Simulation summary

With rev-vdW-DF2, we obtain for In5Al2N7 [C2] (+1.6% biaxial strain in the (001) plane) a harmonic mean of the directional hole effective masses of 0.181 mₑ. With DFT-PBE, we obtain for Sr₂Cu₃O₄I₂ [#139] (remark: doubtful) a net magnetic moment μ of 0.00 μ_B/atom. Calculations on Sr2MnGe2O8 [P4bm] with PBE+U yield a lattice constant a of 8.611 Å and a c-axis lattice parameter of 5.284 Å. With DFT-PBEsol, we obtain for Ge₂Si₉C [#156] ((0001) plane strained biaxially by +1.6%) a D(E) averaged from about 0.4 eV below to about 0.4 eV above EF of 0.087 states/eV per atom, an energy difference ΔE with respect to the unstrained lattice of 6.136 meV/atom and a mean in-plane stress (negative in compression) of 3.254 GPa. With rigid-ion Morse (force field), we obtain for GeSiO₄ [#14] (uniaxial [001] strain of +0.75%) a volume of 8.9 A^3/atom. Calculations on C14 Laves phase NbFe₂ ((0001) plane strained biaxially by -3%) with TPSS (remark: doubtful) yield a net magnetic moment μ of 0.18 μ_B/atom. Calculations on HfZrGe₂O₈ [#115] with DFT-PBE yield an electron effective mass m* of 0.25 mₑ. With DFT (r2SCAN), we obtain for an isolated sheet of Mo₂SSe₃ (+2.25% in-plane biaxial strain) an energy difference ΔE with respect to the unstrained lattice of 14.38 meV/atom and an average in-plane stress σ2D (+ tensile, − compressive) of 3.149 N/m. Calculations on Ba₂TiRuO₆ [#123] (4 GPa) with DFT-PBE (remark: doubtful) yield a largest local magnetic moment (spin contribution) of 0.441 μB. Calculations on Li₂Ca₄HgCd [#166] with DFT (r2SCAN) (remark: doubtful: it includes the strain energy of another functional's geometry) yield a formation energy of -0.26 eV per atom. With DFT-PBE, we obtain for Cs₄MnAs₂Cl₁₂ [#166] (ε = +1.5% along [11̄00], all other strain components zero) a net magnetic moment μ of 0.26 μ_B/atom. Calculations on chalcopyrite CuGaTe₂ [#122] ((001) plane strained biaxially by +0.8%) with DFT-PBE yield an energy difference ΔE with respect to the unstrained lattice of 0.783 meV/atom and a mean in-plane stress (negative in compression) of 0.536 GPa. With vdW-DF-C09, we obtain for an isolated sheet of Mo₃SnTe₈ (remark: doubtful) an electron work function of 4.63 eV. Calculations on Mg₂Cd₂CaZnO₆ [#8] with DFT-PBEsol (remark: without LO-TO splitting) yield a highest Γ-point phonon frequency of 576 cm⁻¹. Calculations on ScSb₃Se₄Te₂ [#160] with DFT (r2SCAN) (remark: doubtful: it includes the strain energy of another functional's geometry) yield a formation energy of -0.55 eV per atom. Calculations on Sr₃ZrSn₂O₉ [#65] ((010) plane strained biaxially by +2%) with rigid-ion Morse (force field) yield a volume of 14.1 A^3/atom. Calculations on phoenicochroite (CrPb₂O₅) (uniaxial [100] strain of -0.8%) with DFT (r2SCAN) yield a softest optical mode frequency at q = 0 (negative if unstable) of 40.38 cm⁻¹, an average high-frequency dielectric constant of 4.948 and a mean long-wavelength refractive index of 2.224. In experiments on unstrained CrPb2O5 (phoenicochroite, C2/m), the refractive index is 2.44 (at 589 nm, middle principal value). Calculations on AuNiPdSn [P3m1] with DFT-PBE yield a volume of 18.8 A^3/atom. Calculations on AlBN₂ [#160] ((0001) plane strained biaxially by +2%) with DFT (LDA) (remark: without LO-TO splitting) yield a highest Γ-point phonon frequency of 1033 cm⁻¹. With WC, we obtain for B2 ScRu [#221] (12 GPa) a D(E) averaged from about 0.2 eV below to about 0.2 eV above EF of 0.787 states/eV per atom and an average band velocity magnitude at EF of 5.822 10⁵ m/s. Calculations on LaPt5 [P6/mmm] (+3% biaxial strain in the (0001) plane, other dimensions held) with DFT-PBE yield an energy difference ΔE with respect to the unstrained lattice of 39.54 meV/atom and a mean in-plane stress (negative in compression) of 9.954 GPa. Calculations on Ga₅As₄Sb [#160] (uniaxial [0001] strain of +1.2%) with PET-OMat-S (machine-learned potential) yield a volume of 25.2 A^3/atom. With DFT-PBEsol, we obtain for GeSi₂ [#119] (uniaxial [001] strain of +2%) a volume of 21.2 A^3/atom. With DFT-PBEsol, we obtain for LuAlZr₂O₇ [#74] a theoretical density of 6.316 g cm⁻³, a mean NN distance of 2.061 Å, a lattice constant a of 7.044 Å, a lattice parameter b of 7.273 Å, a c-axis lattice parameter of 10.19 Å and an average distance from the Al site to its 8 nearest neighbors of 2.269 Å.